Calculated properties

WC gives TaRuIrAl [#47] a DOS near E_F (about ±0.2 eV) of 0.472 states/eV per atom and a Fermi-surface average of v_F of 4.932 10⁵ m/s.

PET-OMat-S (machine-learned potential) gives Cs5AuO2Te [P4/mmm] a lowest Γ-point phonon frequency excluding acoustic modes (imaginary reported as negative) of 30.13 cm-1.